La3AgGeSe7 in P63 by r2SCAN+rVV10 => me* (∥ ab) 1.0 m0, conduction-band effective mass along c 0.47 m0